Computed values

compound, case, method, remark, result
gaseous B(CF3)3, name: tris(trifluoromethyl)borane, G0W0@ωB97X-D3(BJ)//ωB97X-D3(BJ), not checked against measurements, "binding energy of occupied level 12, counted from the highest, with levels of like energy grouped 38.8 eV"
gaseous GeMe3(iPr), name: isopropyltrimethylgermane, G0W0@ωB97X-D3(BJ)//ωB97X-D3(BJ), not checked against measurements, "binding energy of occupied level 12, counted from the highest, with levels of like energy grouped 22.0 eV; binding energy of occupied level 13, counted from the highest, with levels of like energy grouped 22.7 eV; binding energy of occupied level 14, counted from the highest, with levels of like energy grouped 24.6 eV"
gaseous BMe2(OSiMe3), name: dimethyl(trimethylsiloxy)borane, G0W0@ωB97X-D3(BJ)//ωB97X-D3(BJ), not checked against measurements, "binding energy of occupied level 12, counted from the highest, with levels of like energy grouped 22.1 eV; binding energy of occupied level 13, counted from the highest, with levels of like energy grouped 22.8 eV; binding energy of occupied level 14, counted from the highest, with levels of like energy grouped 23.1 eV; binding energy of occupied level 15, counted from the highest, with levels of like energy grouped 30.5 eV"